Computed values

HSE06 on r²SCAN geometries run on InGaZnO4 in a low-density amorphous state at 5.24 g/cm³, Zn atom (bonded to 4 O; 3.06 Å from the defect) at an O vacancy holding one H (charge -1; as H on metal; the missing O was bonded to 2 In and 2 Zn; nearest metals In at 1.7 Å, Zn at 1.8 Å, In at 2.1 Å, Zn at 2.3 Å and Ga at 3.4 Å) (remark: such values missed their lab check; a learned potential made the glass; it may ionize in a larger cell; metals trap two of the electrons, and in HSE06 such forms are almost never as stable as charge +1) finished: quadrupole coupling C_Q of ⁶⁷Zn = -11.2 MHz